{"formula": "PtCaBr6", "sg": "R-3, #148", "xc": "PBEsol", "energy of formation [eV per atom]": -1.03}
{"formula": "LaCuTe", "sg": "P4/nmm", "xc": "r2SCAN", "energy of formation [eV per atom]": -0.83}
{"formula": "L12 Fe3Ga", "sg": "Pm-3m", "xc": "RPA@PBEsol", "remark": "doubtful: it includes the strain energy of another functional's geometry", "energy of formation [eV per atom]": -0.20}
{"formula": "Rb2N3I", "sg": "P4/mbm, #127", "xc": "PET-MAD-S 1.6 (machine-learned potential)", "energy of formation [eV per atom]": -0.78}